First-principles data

With r²SCAN+D4, we obtain for Sb6As2Te3 (space group R-3m, No. 166) a theoretical density of 6.47 g/cm^3 and an electronic DOS g(E_F) of 0.061 per eV per atom. Calculations on the (10-10) face of Hf3SnC2 (space group P63/mmc, No. 194) with DFT (r2SCAN) yield a specific surface energy of 1.9 J m-2. With the study of doping limits (r²SCAN+rVV10, against HSE06's band edges), we obtain for Rb2CdSnTe4 (space group I-42m, No. 121) an upper limit of the Fermi level under n-type doping, measured down from the CBM of -0.31 eV. With DFT (r2SCAN), we obtain for Ti4AlGe7 (space group I-4m2, No. 119) a total magnetic moment per atom of 0.0 μB per atom. With DFT (r2SCAN), we obtain for Lu2CH2 (space group P-3m1, No. 164) an incompressibility of 109 GPa. Calculations on interstitial hydrogen (H_i) in AgIn3Sb2Te2 (space group P-4m2, No. 115) with a hydrogen-like model (on r²SCAN+rVV10's band mass) (remark: a hydrogen-like estimate) yield a depth ΔE of the deepest defect level from the closer of E_c and E_v of 0.00 eV and a donor ionization energy of 0.00 eV. Calculations on Ba2P2TeO9 (space group P-1) with DFT (r2SCAN) yield an incompressibility of 54 GPa. Calculations on Y3GaO (space group Pnma, No. 62) with DFT (r2SCAN) yield an incompressibility of 80 GPa. Calculations on the (112) surface of Cu4O3 (space group I41/amd) with RPBE (remark: relaxed again to a volume 9% larger than its try's) yield a *CO adsorption energy ΔE from RPBE of -1.11 eV. Calculations on the (112) face of Hf3Sn (space group I4/mmm, No. 139) with r²SCAN+rVV10 yield a specific surface energy of 1.8 J m-2. Calculations on Ge3SiTe4 (space group R3m) with r²SCAN+rVV10 yield a rigidity modulus of 30 GPa and an elastic modulus of 71 GPa. With r²SCAN+rVV10, we obtain for C4N5S3 (space group P-1, No. 2) a total magnetic moment per atom of 0.0 μB per atom. With hybrid DFT (HSE06), we obtain for Si2BP (space group I-42d, No. 122) a calculated band gap of 0.9 eV. With DFT (r2SCAN), we obtain for Co5Si3 (space group P63/mcm) an E_f of -0.3 eV per atom. Calculations on the (001) face of orthorhombic CdSnO3 with DFT (r2SCAN) yield a specific surface energy of 1.4 J m-2. Calculations on Fe15O16 (space group P1) with r²SCAN+U yield a total magnetic moment per atom of 0.1 μB per atom.